Calculated properties

a-InGaZnO₄ (low density, 5.24 g/cc), O atom (bonded to 2 In and 2 Ga; to 2 In and 1 Ga without the defect; 2.61 Å from the defect) at an O vacancy holding one H (charge -1; as H on metal; the missing O was bonded to 1 In, 1 Ga and 1 Zn; nearest metals Ga at 1.7 Å, Zn at 1.9 Å, Zn at 2.9 Å, In at 3.2 Å and In at 3.6 Å) by HSE06 on r2SCAN geometries (remark: such values missed their lab check; a learned potential made the glass; it may ionize in a larger cell; metals trap two of the electrons, and in HSE06 such forms are almost never as stable as charge +1) → quadrupole coupling C_Q of ¹⁷O 2.22 MHz